First-principles data

SevenNet-0 (machine-learned potential) gives ZnPbSe2 [R-3m, no. 166] an elastic constant C11 of 57.91 GPa, an elastic constant C12 of 62.17 GPa, an elastic constant C13 of 44.40 GPa, an elastic constant C33 of 98.11 GPa and an elastic constant C44 of 17.63 GPa.

DFT (LDA) gives a sheet of WS2 a valence band maximum below the vacuum level of 5.84 eV.

DFT (r2SCAN) predicts that NbFeSe4 [P-6m2, no. 187] (+2.4% equibiaxial strain in (0001), other strain components zero) has a total magnetic moment per atom of 0.36 Bohr magnetons per atom.

GFN1-xTB (tight binding) predicts that Ti4CN3 [C2/m] (+1.6% uniaxial strain along [100], other dimensions held) has a strain energy of 3.540 meV per atom and a uniaxial stress σ (positive in tension) of 6.061 GPa.

DFT (LDA) predicts that defect chalcopyrite cadmium gallium selenide [I-4, no. 82] (ε_biax = +3% in the (001) plane) has a directional harmonic mean hole mass ⟨1/mh*⟩⁻¹ of 0.266 m_0, a strain energy of 5.899 meV per atom and an average in-plane stress (σxx + σyy)/2 (tensile > 0) of 1.232 GPa.

WC gives NbTiBaKO6 [F-43m, no. 216] an electron band mass of 0.47 m_0.

DFT (PBEsol) predicts that ordered NiGe0.5Si0.5 [P21/m, no. 11] has a shortest Ni–X distance (X in the first shell) of 2.263 Å and a maximum first-shell bond length around nickel of 2.782 Å.

MACE-MPA-0 (machine-learned potential) gives ordered PdGe0.5Si0.5 [P4/mmm, no. 123] (remark: doubtful: it relaxed to a cell whose proportions differ from the given one's by over 8%) an elastic constant C11 of 125.9 GPa, an elastic constant C12 of 104.2 GPa, an elastic constant C13 of 76.46 GPa, an elastic constant C33 of 87.84 GPa and an elastic constant C44 of -27.95 GPa.

DFT (PBEsol) gives Cd2Ge [Fm-3m] a ΔHf of 0.10 eV per atom.

DFT (PBE) predicts that PtNiGe2 [Pmc21] (+3.6% biaxial strain in the (001) plane, other dimensions held) (remark: doubtful) has a strain energy of 31.15 meV per atom.

DFT (PBEsol) gives tungsten diarsenide (WAs2) [I4/mmm, no. 139] a volume of 17.7 Å3/atom.

DFT (PBEsol) predicts that titanium dioxide (TiO2) [Fd-3m, no. 227] (ε_biax = -1.5% in the (110) plane) has an average ε∞ of 3.223 and a static refractive index n(0) averaged over directions of 1.795. When unstrained TiO2 (phase not stated) is measured, the refractive index is 2.586. When unstrained TiO2 (rutile, P42/mnm) is measured, the electronic permittivity is 7 (single crystal, direction not clearly stated).

DFT (PBEsol) gives VTiO4 [Cmmm, no. 65] (ε_[001] = -3%, uniaxial) a D(E) averaged from about 0.2 eV below to about 0.2 eV above EF of 0.443 states/eV per atom, a spin polarisation near the Fermi level of 92.35 % and a highest spin moment of any atom of 0.927 μ_B.

SevenNet-l3i5 (machine-learned potential) predicts that ScCu2InO4 [C2/m] (+3% uniaxial strain along [001]) has a strain energy of 4.232 meV per atom and a uniaxial stress σ (positive in tension) of 3.330 GPa.

DFT (PBEsol) gives In2B3NAs4 [R3m] a theoretical density of 6.025 g/cm^3, a ⟨dNN⟩ of 2.160 Å, a unit cell dimension a of 3.049 Å, a lattice parameter c of 59.14 Å and an average first-shell bond length around the B site of 1.906 Å.

MS2 predicts that scandium aluminate (ScAlO3) [I4/mcm, no. 140] has an electron band mass of 1.21 m_0.